Computed values

crystal & space group & system & functional & remark & density of states within about 0.2 eV of the Fermi energy [states/eV per atom] \\
\hline
AlGaTi$_{2}$ & No. 47 & (110)-oriented surface, 11.6 Å film & vdW-DF-cx & - & 1.083 \\
L10 AgAu & No. 123 & (101)-oriented surface, 7.2 Å film & PBEsol & - & 0.337 \\
Ge$_{2}$Hf$_{3}$ & No. 127 & (100)-oriented surface, 7.1 Å film & rev-vdW-DF2 & - & 1.108 \\
MoC & - & (10-10) film, about 8 Å thick, with P for the outermost C & PBE & - & 0.653 \\
Se$_{3}$TeTiZr & No. 6 & atomically thin sheet, 3 layers & LDA & doubtful: differences from other cells or methods may come from unequal k-meshes, smearings or other settings & 0.268 \\
NbP & No. 187 & (11$\bar{2}$0)-oriented surface, 8.2 Å film & PBEsol & - & 0.514 \\
FeTi & - & (110)-oriented film, about 8 Å thick, with Os for the outermost Fe & r2SCAN & - & 0.707 \\
IrRu & No. 187 & (11$\bar{2}$0)-oriented surface, 5.4 Å film & PBEsol & - & 1.611 \\